Compound & System & Theory & Remark & Result \\
\hline
alpha-cristobalite SiO2 (101) with NH2 sites at an areal density of 4.9 per nm² & reaction N-H* + SiMe3(NMe2) → N-SiMe3* + HNMe2 (first ligand exchange), 1.63 nm² supercell & RPBE//r2SCAN+rVV10 & not checked against measurements; the surface is metastable, as it has a lower form & adsorption energy before reaction (negative if bound) 0.25 eV; reaction energy (from the separated reactants to the separated products) -0.11 eV; reaction energy (from the separated reactants to the adsorbed products, before desorption) 0.14 eV; desorption energy of the gaseous product -0.25 eV \\
clean silicon (001) 2×1 surface under an equibiaxial in-plane strain of +1.5% & reaction SiH3CH3(g) → SiH2CH3* + H* (dissociative adsorption) at the two atoms of one dimer (bare Si and bare Si), 2.44 nm² supercell & RPBE//r2SCAN+rVV10 & not checked against measurements & adsorption energy before reaction (negative if bound) -0.08 eV; reaction energy (from the separated reactants to the product) -1.70 eV \\
otherwise H-saturated Si(001)(2×1) & reaction BH3(g) → BH2* + H* (dissociative adsorption; BH2 goes to the Ge atom and H to the Si atom) at the two atoms of one dimer (bare Si and bare Ge), 2.36 nm² supercell & r2SCAN+rVV10 & not checked against measurements & adsorption energy before reaction (negative if bound) -2.01 eV \\